When wurtzite ZnO with uncompensated vacancies on 4.17% of the O sites (stress-free, Zn48O46 cell) is calculated with GGA-PBEsol (remark: not checked against measurements), the ε11^S (static, ⊥ c) is 10.22 and the εzz (static, z ∥ c) at constant strain is 10.97.
We ran HSE on wurtzite Zn0.67Mg0.33O with lanthanum substituted on 12.5% of cation sites and a compensating cation-vacancy concentration of 6.25% of cation sites (stress-free, one quasi-random Zn23Mg16La6O48 cell) (remark: not checked against measurements) and found that its ε11^S (static, ⊥ c) is 9.69 and its εzz (static, z ∥ c) at constant strain is 11.88.
When Lu-substituted wurtzite Al0.67Sc0.33N (12.5% cation-site substitution) (stress-free, one quasi-random Al26Sc16Lu6N48 cell) is calculated with DFT-LDA, the ε11^S (static, ⊥ c) is 10.40 and the εzz (static, z ∥ c) at constant strain is 16.28.
We ran r²SCAN on Cr-substituted wurtzite AlN (8.33% cation-site substitution) (stress-free, one quasi-random Al44Cr4N48 cell) (remark: the cell is held, and may deform if free) and found that its ε11^S (static, ⊥ c) is 8.91 and its εzz (static, z ∥ c) at constant strain is 10.18.
When wurtzite GaN with Dy on 33.3% of the cation sites (stress-free, one quasi-random Ga32Dy16N48 cell) is calculated with GGA-PBEsol (remark: not checked against measurements), the ε11^S (static, ⊥ c) is 12.00 and the εzz (static, z ∥ c) at constant strain is 15.21.
We ran DFT-LDA on La-substituted wurtzite GaN (8.33% cation-site substitution) ((0001) film at -2% biaxial strain, one quasi-random Ga44La4N48 cell) (remark: not checked against measurements) and found that its ε11^S (static, ⊥ c) is 10.98 and its εzz (static, z ∥ c) at constant strain is 12.46.
We ran HSE on (Li, B)-codoped w-ZnO with Li on 8.33% and B on 8.33% of cation sites (stress-free, one quasi-random Zn40Li4B4O48 cell) (remark: not checked against measurements) and found that its ε11^S (static, ⊥ c) is 9.11 and its εzz (static, z ∥ c) at constant strain is 9.26.
When wurtzite AlN with 25% In on the cation sublattice, the In atoms occupying only every other basal plane (stress-free, Al36In12N48 cell) is calculated with r²SCAN, the ε11^S (static, ⊥ c) is 8.86 and the εzz (static, z ∥ c) at constant strain is 9.78.
We ran HSE on wurtzite GaN with Ca on 4.17% of the cation sites and Hf on 4.17% of the cation sites (stress-free, one quasi-random Ga44Ca2Hf2N48 cell) (remark: not checked against measurements) and found that its ε11^S (static, ⊥ c) is 9.57 and its εzz (static, z ∥ c) at constant strain is 10.96.
When In-substituted wurtzite GaN (8.33% cation-site substitution) ((0001) film at +3% biaxial strain, one quasi-random Ga44In4N48 cell) is calculated with DFT-LDA (remark: not checked against measurements), the ε11^S (static, ⊥ c) is 11.09 and the εzz (static, z ∥ c) at constant strain is 11.53.
When wurtzite AlN with Hf on 6.25% of the cation sites and compensating vacancies on 2.08% of the cation sites ((0001) film at -1% biaxial strain, one quasi-random Al44Hf3N48 cell) is calculated with r²SCAN (remark: not checked against measurements), the ε11^S (static, ⊥ c) is 8.15 and the εzz (static, z ∥ c) at constant strain is 9.81.
When wurtzite GaN with Yb on 25% of the cation sites (stress-free, one quasi-random Ga36Yb12N48 cell) is calculated with r²SCAN (remark: not checked against measurements), the ε11^S (static, ⊥ c) is 10.48 and the εzz (static, z ∥ c) at constant strain is 12.70.
We ran DFT-LDA on wurtzite AlN with In on 8.33% of the cation sites, with the dopants filling adjacent basal planes in turn (stress-free, Al44In4N48 cell) and found that its ε11^S (static, ⊥ c) is 8.40 and its εzz (static, z ∥ c) at constant strain is 9.77.
We ran r2SCAN+rVV10 on (Zn, Hf)-codoped w-GaN with Zn on 12.5% and Hf on 12.5% of cation sites (stress-free, one quasi-random Ga36Zn6Hf6N48 cell) (remark: not checked against measurements) and found that its ε11^S (static, ⊥ c) is 10.44 and its εzz (static, z ∥ c) at constant strain is 13.10.
When B-substituted wurtzite Al0.67Sc0.33N (8.33% cation-site substitution) ((0001) film at -1% biaxial strain, one quasi-random Al28Sc16B4N48 cell) is calculated with DFT-LDA (remark: not checked against measurements), the ε11^S (static, ⊥ c) is 10.51 and the εzz (static, z ∥ c) at constant strain is 18.33.
We ran r2SCAN+rVV10 on wurtzite ZnO with Mg on 75% of the cation sites (stress-free, one quasi-random Mg36Zn12O48 cell) (remark: not checked against measurements) and found that its ε11^S (static, ⊥ c) is 5.92 and its εzz (static, z ∥ c) at constant strain is 7.21.
When wurtzite ZnO with Be on 25% of the cation sites ((0001) film at -2% biaxial strain, one quasi-random Zn36Be12O48 cell) is calculated with GGA-PBEsol (remark: not checked against measurements), the ε11^S (static, ⊥ c) is 8.81 and the εzz (static, z ∥ c) at constant strain is 10.26.
We ran HSE on wurtzite GaN with Mg on 25% of the cation sites and Sn on 25% of the cation sites (stress-free, one quasi-random Ga24Mg12Sn12N48 cell) (remark: not checked against measurements) and found that its ε11^S (static, ⊥ c) is 9.89 and its εzz (static, z ∥ c) at constant strain is 11.12.
When wurtzite AlN with B on 4.17% of the cation sites ((0001) film at 0% biaxial strain, one quasi-random Al46B2N48 cell) is calculated with GGA-PBEsol (remark: not checked against measurements), the ε11^S (static, ⊥ c) is 8.45 and the εzz (static, z ∥ c) at constant strain is 9.94.
When (Ca, Hf)-codoped w-AlN with Ca on 16.7% and Hf on 16.7% of cation sites ((0001) film at +3% biaxial strain, one quasi-random Al32Ca8Hf8N48 cell) is calculated with r2SCAN+rVV10 (remark: not checked against measurements), the ε11^S (static, ⊥ c) is 10.26 and the εzz (static, z ∥ c) at constant strain is 13.46.
When Cd-substituted wurtzite ZnO (25% cation-site substitution) ((0001) film at +2% biaxial strain, one quasi-random Zn36Cd12O48 cell) is calculated with r2SCAN+rVV10 (remark: not checked against measurements), the ε11^S (static, ⊥ c) is 9.98 and the εzz (static, z ∥ c) at constant strain is 11.21.
When (Na, Sc)-codoped w-ZnO with Na on 4.17% and Sc on 4.17% of cation sites (stress-free, one quasi-random Zn44Na2Sc2O48 cell) is calculated with HSE (remark: not checked against measurements), the ε11^S (static, ⊥ c) is 8.07 and the εzz (static, z ∥ c) at constant strain is 9.28.
When wurtzite Al0.75Sc0.25N with germanium substituted on 6.25% of cation sites and a compensating cation-vacancy concentration of 2.08% of cation sites (stress-free, one quasi-random Al32Sc12Ge3N48 cell) is calculated with HSE, the ε11^S (static, ⊥ c) is 9.14 and the εzz (static, z ∥ c) at constant strain is 12.00.
When wurtzite AlN with 33.3% Sc on the cation sublattice, the Sc atoms occupying only every other basal plane (stress-free, Al32Sc16N48 cell) is calculated with r2SCAN+rVV10, the ε11^S (static, ⊥ c) is 9.61 and the εzz (static, z ∥ c) at constant strain is 11.42.